HSE06 on r2SCAN geometries run on a-InGaO (In:Ga = 2:1), O atom (bonded to 2 In and 1 Ga; 3.77 Å from the defect) at an O vacancy holding two H (charge +2; as one H on metal and a hydroxyl; the missing O was bonded to 2 In and 2 Ga; nearest metals Ga at 1.8 Å, Ga at 1.9 Å, In at 2.7 Å, In at 3.2 Å and Ga at 3.5 Å) (remark: such values missed their lab check; a learned potential made the glass; includes a lasting rearrangement of the glass) finished: quadrupole coupling C_Q of ¹⁷O = 4.54 MHz
r2SCAN meta-GGA run on a-InZnO (In:Zn = 5:1), O atom (bonded to 4 In; 2.98 Å from the defect) at interstitial H (charge -1; as H on metal; nearest metals In at 1.8 Å, In at 2.1 Å, In at 2.8 Å, In at 3.1 Å and In at 3.2 Å) (remark: such values missed their lab check; a learned potential made the glass; usually not the lowest form at this charge) finished: quadrupole coupling C_Q of ¹⁷O = 1.85 MHz, field-gradient asymmetry η = 0.79
r2SCAN meta-GGA run on non-crystalline InGaZnO₄ formed by cooling at 3 kelvin per picosecond, O atom (bonded to 1 In, 1 Ga and 2 Zn; 3.28 Å from the defect) at an O vacancy (charge 0; the missing O was bonded to 2 In and 1 Ga; nearest metals In at 1.4 Å, In at 2.3 Å, Ga at 2.4 Å, In at 3.1 Å and Zn at 3.2 Å) (remark: such values missed their lab check; a learned potential made the glass) finished: quadrupole coupling C_Q of ¹⁷O = -2.08 MHz, field-gradient asymmetry η = 0.65
r2SCAN meta-GGA run on amorphous oxide with a metal composition of In:Ga:Zn = 1:2:1, O atom (bonded to 1 In and 2 Ga at 1.85 to 2.08 Å), defect-free, quenched sample 5 (remark: such values missed their lab check; a learned potential made the glass) finished: quadrupole coupling C_Q of ¹⁷O = 6.37 MHz, field-gradient asymmetry η = 0.53
r2SCAN meta-GGA run on amorphous oxide with a metal composition of In:Ga:Zn = 3:2:1, O atom (bonded to 3 In at 2.08 to 2.16 Å), defect-free, quenched sample 3 (remark: such values missed their lab check; a learned potential made the glass) finished: quadrupole coupling C_Q of ¹⁷O = 4.92 MHz, field-gradient asymmetry η = 0.47
HSE06 on r2SCAN geometries run on a-InZnO (In:Zn = 1:5), O atom (bonded to 4 Zn; 3.31 Å from the defect) at an O vacancy (charge 0; the missing O was bonded to 1 In and 3 Zn; nearest metals Zn at 1.5 Å, Zn at 2.0 Å, Zn at 2.4 Å, In at 2.5 Å and Zn at 3.1 Å) (remark: such values missed their lab check; a learned potential made the glass) finished: quadrupole coupling C_Q of ¹⁷O = 2.76 MHz
r2SCAN meta-GGA run on a-GaZnO (Ga:Zn = 2:1), O atom (of a hydroxyl; neighbours Ga at 1.88 Å (which has 4 O), Zn at 2.02 Å (4 O); H at 0.980 Å; 0.98 Å from the defect) at interstitial H (charge +1; as a hydroxyl; nearest metals Ga at 2.4 Å, Zn at 2.4 Å, Ga at 2.6 Å, Ga at 3.1 Å and Ga at 3.3 Å) (remark: such values missed their lab check; a learned potential made the glass) finished: quadrupole coupling C_Q of ¹⁷O = -5.81 MHz, field-gradient asymmetry η = 0.88
HSE06 on r2SCAN geometries run on amorphous oxide with a metal composition of In:Ga:Zn = 1:4:1, O atom (bonded to 2 In and 1 Ga at 1.81 to 2.22 Å), defect-free, quenched sample 3 (remark: such values missed their lab check; a learned potential made the glass) finished: quadrupole coupling C_Q of ¹⁷O = 4.59 MHz
LAK on r2SCAN geometries run on a-GaZnO (Ga:Zn = 1:1), O atom (neighbours Ga at 1.87 Å (which has 4 O), Ga at 1.88 Å (2 O), Zn at 1.93 Å (4 O); 2.73 Å from the defect) at an O vacancy holding one H (charge -1; as H on metal; the missing O was bonded to 2 Ga and 2 Zn; nearest metals Ga at 1.1 Å, Ga at 1.7 Å, Zn at 2.3 Å, Zn at 2.4 Å and Zn at 3.5 Å) (remark: such values missed their lab check; a learned potential made the glass; metals trap two of the electrons) finished: quadrupole coupling C_Q of ¹⁷O = 5.44 MHz, field-gradient asymmetry η = 0.60
LAK on r2SCAN geometries run on a-GaZnO (Ga:Zn = 5:1), O atom (bonded to 3 Ga; 2.60 Å from the defect) (the lower in coupling of 2 such) at an O vacancy with one H 2.4 Å away (charge -1; as H on metal; the missing O was bonded to 2 Ga and 1 Zn; the metals nearest to the vacant site are Ga at 1.5 Å, Zn at 1.7 Å, Ga at 2.1 Å, Ga at 2.6 Å and Ga at 2.9 Å) (remark: such values missed their lab check; a learned potential made the glass; metals trap two of the electrons) finished: quadrupole coupling C_Q of ¹⁷O = 5.76 MHz
r2SCAN meta-GGA run on a-GaZnO (Ga:Zn = 1:2), O atom (bonded to 1 Ga and 3 Zn; 2.54 Å from the defect) at an O vacancy (charge +2; the missing O was bonded to 1 Ga and 2 Zn; nearest metals Zn at 2.3 Å, Zn at 2.6 Å, Ga at 2.9 Å, Zn at 3.1 Å and Zn at 3.1 Å) (remark: such values missed their lab check; a learned potential made the glass) finished: quadrupole coupling C_Q of ¹⁷O = -3.18 MHz, field-gradient asymmetry η = 0.35
LAK on r2SCAN geometries run on amorphous oxide with a metal composition of In:Ga:Zn = 5:1:6, O atom (bonded to 3 In; 3.35 Å from the defect) at interstitial H (charge -1; as a hydroxyl; nearest metals Zn at 2.5 Å, Zn at 2.6 Å, Ga at 2.6 Å, Zn at 2.7 Å and Zn at 3.0 Å) (remark: such values missed their lab check; a learned potential made the glass; it may ionize in a larger cell; metals trap two of the electrons, and in HSE06 such forms are almost never as stable as charge +1; includes a lasting rearrangement of the glass) finished: quadrupole coupling C_Q of ¹⁷O = 5.13 MHz
HSE06 on r2SCAN geometries run on amorphous oxide with a metal composition of In:Ga:Zn = 2:3:1, O atom (bonded to 1 In and 2 Ga; 2.79 Å from the defect) at interstitial H (charge +1; as a hydroxyl; nearest metals Ga at 2.5 Å, In at 2.6 Å, In at 2.8 Å, In at 2.8 Å and In at 3.1 Å) (remark: such values missed their lab check; a learned potential made the glass) finished: quadrupole coupling C_Q of ¹⁷O = 5.19 MHz
HSE06 on r2SCAN geometries run on a-GaZnO (Ga:Zn = 1:5), O atom (bonded to 1 Ga and 2 Zn at 1.80 to 1.95 Å), defect-free, quenched sample 7 (remark: such values missed their lab check; a learned potential made the glass) finished: quadrupole coupling C_Q of ¹⁷O = 6.23 MHz
HSE06 on r2SCAN geometries run on a-InZnO (In:Zn = 2:1), O atom (bonded to 2 In and 2 Zn at 1.99 to 2.37 Å), defect-free, quenched sample 7 (remark: such values missed their lab check; a learned potential made the glass) finished: quadrupole coupling C_Q of ¹⁷O = 3.71 MHz
HSE06 on r2SCAN geometries run on amorphous oxide with a metal composition of In:Ga:Zn = 2:1:3, O atom (bonded to 2 Ga and 1 Zn; 3.14 Å from the defect) at an O vacancy (charge 0; the missing O was bonded to 3 In; nearest metals In at 1.9 Å, In at 2.0 Å, In at 2.6 Å, Ga at 2.7 Å and Ga at 3.2 Å) (remark: such values missed their lab check; a learned potential made the glass) finished: quadrupole coupling C_Q of ¹⁷O = 4.90 MHz
r2SCAN meta-GGA run on amorphous In-Ga-Zn oxide (In:Ga:Zn = 10:1:1), O atom (bonded to 3 In; 3.04 Å from the defect) at an O vacancy (charge +2; the missing O was bonded to 4 In; nearest metals In at 2.3 Å, In at 2.5 Å, In at 2.5 Å, In at 3.1 Å and In at 3.6 Å) (remark: such values missed their lab check; a learned potential made the glass) finished: quadrupole coupling C_Q of ¹⁷O = 4.60 MHz, field-gradient asymmetry η = 0.84
r2SCAN meta-GGA run on a-InGaO (In:Ga = 3:1), O atom (bonded to 2 In and 1 Ga at 2.04 to 2.22 Å), defect-free, quenched sample 8 (remark: such values missed their lab check; a learned potential made the glass) finished: quadrupole coupling C_Q of ¹⁷O = 5.04 MHz, field-gradient asymmetry η = 0.19
HSE06 on r2SCAN geometries run on a-InGaO (In:Ga = 1:5), O atom (bonded to 3 Ga; 1.66 Å from the defect) at an O vacancy with two H 4.0 and 5.8 Å away (charge +2; as one H on metal and a hydroxyl; the missing O was bonded to 3 Ga; the metals nearest to the vacant site are Ga at 2.1 Å, Ga at 2.2 Å, Ga at 2.6 Å, Ga at 2.8 Å and Ga at 3.0 Å) (remark: such values missed their lab check; a learned potential made the glass; includes a lasting rearrangement of the glass) finished: quadrupole coupling C_Q of ¹⁷O = -3.82 MHz
HSE06 on r2SCAN geometries run on Ga₂O₃ (amorphous), O atom (bonded to 3 Ga; 2.84 Å from the defect) at an O vacancy (charge +2; the missing O was bonded to 4 Ga; nearest metals Ga at 2.0 Å, Ga at 2.1 Å, Ga at 2.5 Å, Ga at 2.7 Å and Ga at 3.1 Å) (remark: such values missed their lab check; a learned potential made the glass) finished: quadrupole coupling C_Q of ¹⁷O = 4.40 MHz
r2SCAN meta-GGA run on a-InZnO (In:Zn = 1:1), O atom (bonded to 2 In and 1 Zn at 1.93 to 2.19 Å), defect-free, quenched sample 6 (remark: such values missed their lab check; a learned potential made the glass) finished: quadrupole coupling C_Q of ¹⁷O = 5.09 MHz, field-gradient asymmetry η = 0.23
r2SCAN meta-GGA run on amorphous oxide with a metal composition of In:Ga:Zn = 2:1:1, O atom (bonded to 2 In, 1 Ga and 1 Zn; 2.75 Å from the defect) at an O vacancy holding one H (charge -1; as H on metal; the missing O was bonded to 1 In, 2 Ga and 1 Zn; nearest metals Ga at 1.6 Å, Ga at 1.6 Å, Zn at 2.1 Å, In at 2.1 Å and In at 3.7 Å) (remark: such values missed their lab check; a learned potential made the glass; it may ionize in a larger cell; metals trap two of the electrons, and in HSE06 such forms are almost never as stable as charge +1) finished: quadrupole coupling C_Q of ¹⁷O = 2.45 MHz, field-gradient asymmetry η = 0.86
r2SCAN meta-GGA run on amorphous In-Zn oxide (In:Zn = 1:2), O atom (bonded to 1 In and 3 Zn at 1.95 to 2.18 Å), defect-free, quenched sample 6 (remark: such values missed their lab check; a learned potential made the glass) finished: quadrupole coupling C_Q of ¹⁷O = -1.49 MHz, field-gradient asymmetry η = 0.25